Computed values

Within MACE-MPA-0 (machine-learned potential), HfFe4Zn2Ge (space group P4/mmm) is found to have an elastic constant C44 of 82.94 GPa, a Poisson's ratio ν_H in the Hill approximation of 0.342, a longitudinal sound speed in the polycrystalline material of 4.622 km/s, a polycrystalline shear wave velocity of 2.264 km/s and a Debye temperature from elastic constants of 319.6 K. Within SevenNet-0 (machine-learned potential), AgAu2InSn2 (space group P-4m2) is found to have an elastic constant C44 of 0.92 GPa and a Poisson's ratio ν_H in the Hill approximation of 0.478. Within PBEsol, Zn2CdSeTe2 (space group P3m1, No. 156) is found to have an elastic constant C44 of 17.67 GPa, a Poisson's ratio ν_H in the Hill approximation of 0.322, a longitudinal sound speed in the polycrystalline material of 3.653 km/s, a polycrystalline shear wave velocity of 1.873 km/s and a Debye temperature from elastic constants of 205.6 K. CuAsN2 (space group I-42d, No. 122) was studied in PBEsol, where its elastic constant C44 equals 86.09 GPa, its Poisson's ratio ν_H in the Hill approximation equals 0.321, its longitudinal sound speed in the polycrystalline material equals 6.455 km/s, its polycrystalline shear wave velocity equals 3.314 km/s and its Debye temperature from elastic constants equals 495.3 K. Ce2Co2TiGeH2 (space group P4mm) was studied in SevenNet-l3i5 (machine-learned potential), where its elastic constant C44 equals 19.57 GPa, its Poisson's ratio ν_H in the Hill approximation equals 0.366, its longitudinal sound speed in the polycrystalline material equals 3.881 km/s, its polycrystalline shear wave velocity equals 1.782 km/s and its Debye temperature from elastic constants equals 242.7 K. AlCdPdHf (space group F-43m, No. 216) was studied in PBEsol, where its elastic constant C44 equals 49.28 GPa and its Poisson's ratio ν_H in the Hill approximation equals 0.423. MgAs2O6 (space group P-421m, No. 113) was studied in SevenNet-0 (machine-learned potential), where its elastic constant C44 equals 75.98 GPa and its Poisson's ratio ν_H in the Hill approximation equals 0.269. Within LDA, rock-salt NbC (space group Fm-3m) is found to have an elastic constant C44 of 174.6 GPa, a Poisson's ratio ν_H in the Hill approximation of 0.233, a longitudinal sound speed in the polycrystalline material of 8.877 km/s, a polycrystalline shear wave velocity of 5.240 km/s and a Debye temperature from elastic constants of 776.2 K. Experiment gives it a C44 of 150 GPa (rock salt, single crystal), a Poisson's ratio of 0.21 (fcc) and a Debye temperature of 740 K (NaCl type, from elastic constants). Within PBEsol, Pb4Fe (space group P4/mcc, No. 124) (on the lattice of FeSn4) is found to have an elastic constant C44 of 21.46 GPa and a largest local magnetic moment (spin contribution) of 1.486 Bohr magnetons. Within PBEsol, Al2InVBa2S8 (space group P-42m, No. 111) (on the lattice of Sr2VInAl2S8) is found to have an elastic constant C44 of 9.42 GPa, a largest local magnetic moment (spin contribution) of 1.677 Bohr magnetons, a Poisson's ratio ν_H in the Hill approximation of 0.346, a longitudinal sound speed in the polycrystalline material of 4.358 km/s, a polycrystalline shear wave velocity of 2.116 km/s and a Debye temperature from elastic constants of 246.1 K. Within AM05, AuK2 (space group P6/mmm, No. 191) (on the lattice of K2Cu) is found to have an elastic constant C44 of 1.85 GPa. GaIn2SbAs4 (space group I-42m, No. 121) was studied in MACE-MPA-0 (machine-learned potential), where its elastic constant C44 equals 10.41 GPa, its Poisson's ratio ν_H in the Hill approximation equals 0.422, its longitudinal sound speed in the polycrystalline material equals 3.331 km/s, its polycrystalline shear wave velocity equals 1.222 km/s and its Debye temperature from elastic constants equals 133.7 K. Within MACE-MPA-0 (machine-learned potential), Zn2BeMgS4 (space group I-42m, No. 121) is found to have an elastic constant C44 of 46.55 GPa, a Poisson's ratio ν_H in the Hill approximation of 0.303, a longitudinal sound speed in the polycrystalline material of 6.020 km/s, a polycrystalline shear wave velocity of 3.198 km/s and a Debye temperature from elastic constants of 397.4 K. Within MACE-MPA-0 (machine-learned potential), Na2LiFeH6 (space group P-3m1) is found to have an elastic constant C44 of 5.66 GPa, a Poisson's ratio ν_H in the Hill approximation of 0.283, a longitudinal sound speed in the polycrystalline material of 5.313 km/s, a polycrystalline shear wave velocity of 2.921 km/s and a Debye temperature from elastic constants of 437.1 K. LiNbRhTl (space group F-43m) was studied in r2SCAN, where its elastic constant C44 equals 74.78 GPa, its Poisson's ratio ν_H in the Hill approximation equals 0.335, its longitudinal sound speed in the polycrystalline material equals 4.571 km/s, its polycrystalline shear wave velocity equals 2.279 km/s and its Debye temperature from elastic constants equals 301.3 K. Within PBEsol, Ta2MoRe (space group Fm-3m) is found to have an elastic constant C44 of 111.0 GPa, a Poisson's ratio ν_H in the Hill approximation of 0.303, a longitudinal sound speed in the polycrystalline material of 5.193 km/s, a polycrystalline shear wave velocity of 2.761 km/s and a Debye temperature from elastic constants of 363.6 K.